PET-OMat-S (machine-learned potential) run on InNbScC (P-6m2), neutral indium-site vacancy (next to 6 In and 6 Sc), 32-atom supercell, elemental reference states finished: formation enthalpy = 1.59 eV
PET-OMat-S (machine-learned potential) run on Al2Ga4P5Sb (P1), neutral phosphorus-site vacancy (site 4 of 5), 24-atom supercell, elemental reference states finished: formation enthalpy = 2.90 eV
PET-OMAD-S (machine-learned potential) run on Pd2SrGe2 (I4/mmm), neutral palladium-site vacancy, 25-atom supercell, elemental reference states finished: formation enthalpy = 1.47 eV
DFT (PBE) run on NiFeLi2O4 (I-4m2), neutral lithium-site vacancy (site 1 of 2), 32-atom supercell, elemental reference states (remark: doubtful: it includes the strain energy of another functional's geometry) finished: formation enthalpy = 2.82 eV
WC run on Sn2Ge3Si3 (Pm), neutral Ge-on-Si antisite (next to 1 Ge and 3 Sn), 32-atom cell, from the pure elements (remark: doubtful: it includes the strain energy of another functional's geometry) finished: formation enthalpy = -0.08 eV
DFT-LDA run on Ti3HfO8 (Pm), neutral oxygen-site vacancy (site 8 of 8), 24-atom supercell, elemental reference states finished: formation enthalpy = 6.31 eV
DFT (PBE) run on SiGe5N8 (Pm), neutral silicon on the germanium site (site 5 of 5), 28-atom supercell, elemental reference states (remark: doubtful: it includes the strain energy of another functional's geometry) finished: formation enthalpy = -2.44 eV
r2SCAN meta-GGA run on CdSb2TiS6 (R3), neutral antimony-site vacancy (site 2 of 2), 30-atom supercell, elemental reference states (remark: doubtful: it includes the strain energy of another functional's geometry) finished: formation enthalpy = 1.74 eV
r2SCAN meta-GGA run on Si3Ge3N8 (R3), neutral Ge vacancy, 28-atom cell, from the pure elements (remark: doubtful: it includes the strain energy of another functional's geometry) finished: formation enthalpy = 8.16 eV
r2SCAN+rVV10 run on Mo4S3Se4Te (P3m1), neutral molybdenum-site vacancy (site 2 of 4), 48-atom supercell, elemental reference states (remark: doubtful: it includes the strain energy of another functional's geometry) finished: formation enthalpy = 5.85 eV
DFT (PBEsol) run on TaTiSi2 (Immm), neutral tantalum-site vacancy, +1% biaxial epitaxial strain on (010) (ordered-phase indexing), 32-atom simulation cell, elemental phases as reference (remark: doubtful: it includes the strain energy of another functional's geometry) finished: formation enthalpy = 2.20 eV
PET-OMat-S (machine-learned potential) run on AlInNSb (P3m1), neutral antimony on the aluminum site, 36-atom supercell, elemental reference states finished: formation enthalpy = 1.87 eV